HfSe2 (space group P-3m1, trigonal), Zr substituting for Hf, under -1.5% of biaxial strain in the (0001) plane, 1 in 9
functional: rev-vdW-DF2
calculated electronic gap between occupied and empty levels: 0.126 eV

(0 1 0)-oriented GaInS3 surface (space group Cm, monoclinic), 7.7 Å film
functional: PBEsol
conduction band minimum below the vacuum level: 4.44 eV

(11-20)-oriented ordered Cd0.5Hg0.5S surface (space group P3m1, trigonal), 8.3 Å film
functional: PBE
conduction band minimum below the vacuum level: 4.51 eV

(11-20)-oriented hexagonal close-packed Rh surface, 9.5 Å film
functional: rev-vdW-DF2
remark: doubtful: it includes the strain energy of another functional's geometry
surface energy γ: 2.84 J m-2

hexagonal close-packed Os, neutral interstitial H atom, under +1.5% of biaxial strain in the (0001) plane, 36-atom cell, from the pure elements
functional: PBEsol
E_f: 0.54 eV

Bi2O2Se (space group I4/mmm), As substituting for Se, 1 in 5
functional: PBE
remark: doubtful
M_tot per cell: 1 μB

Ta2Hf3S6Se4 (space group P3m1, trigonal), Bi substituting for Se (site 4 of 4), 1 in 12
functional: PBE+D3(BJ)
ΔE_sub: 2.46 eV

In, (0001) film, about 14 Å thick
functional: PBEsol
DOS within ~0.2 eV of EF: 0.498 states/eV per atom

RuAuGe2 (space group Pmn21), (100) surface, 7.3 Å film
functional: PBEsol
average nearest-neighbor distance: 2.424 Å
extent of the slab's atomic coordinates along the surface normal: 6.409 Å
closest atom–atom distance: 2.343 Å

SnSi5C6 (space group P3m1, trigonal)
functional: PET-MAD-S 1.6 (machine-learned potential)
C44: 127.2 GPa

Ni5Pd2 (space group C2/m, monoclinic)
functional: PET-OMat-S (machine-learned potential)
compression modulus: 187 GPa

(11-20)-oriented PtLi surface (space group P-6m2, hexagonal), 6.9 Å film
functional: LDA
work function: 3.63 eV

MgY2NiAg (space group Cmmm)
functional: PBE
cell volume per atom: 22.5 Å³/atom

ordered Ge0.75Si0.25 (space group P3m1, trigonal)
functional: MS2
remark: doubtful: it includes the strain energy of another functional's geometry
formation energy from the elements: 0.04 eV/atom

Al3TiO6 (space group R3, rhombohedral)
functional: BLYP
remark: doubtful
DOS within ~0.4 eV of EF: 0.317 states/eV per atom
DOS spin polarization near EF: 99.13 %

NiCoFe2 (space group P4/mmm, tetragonal)
functional: PBEsol
formation energy from the elements: 0.03 eV/atom

NiTiSi2 (space group Pmmm, orthorhombic)
functional: PBEsol
unit-cell parameter a: 3.500 Å
length of lattice vector b: 3.750 Å
c-axis length: 3.788 Å

Al3Ti (space group C2/m, monoclinic), Mn substituting for Ti, 1 in 6
functional: SevenNet-l3i5 (machine-learned potential)
ΔE_sub: 0.32 eV

ordered Ba0.5Sr0.25Ca0.25TiO3 (space group I4/mmm, tetragonal)
functional: MACE-MPA-0 (machine-learned potential)
ΘD (elastic): 619.8 K

ordered Sn0.25Ge0.125Si0.625 (space group P1, triclinic)
functional: AM05
energy of mixing ΔE_mix (reference states: Sn3Si5 and Ge3Si5, both in space group Cm): 21.73 meV/atom

(1 1 0)-oriented NbP surface (space group I41md, tetragonal), 4.7 Å film
functional: r2SCAN
work function: 4.62 eV

SnGe (space group R-3m), Sb substituting for Sn, 1 in 14
functional: optB88-vdW
DOS within ~0.4 eV of EF: 0.198 states/eV per atom

ordered Hf0.5Zr0.5NiSn (space group R3m, rhombohedral), neutral vacant Ni site (next to 1 Hf, 4 Sn and 3 Zr), 24-atom cell, from the pure elements
functional: LDA
E_f: 2.26 eV

Fe5B2Si (space group I4/mcm), Mn substituting for Fe (4-fold site), 10% Mn
functional: LDA
DOS within ~0.4 eV of EF: 1.109 states/eV per atom
DOS spin polarization near EF: -18.58 %
M_tot per cell: 10.42 μB
highest spin moment of any atom: 1.349 μB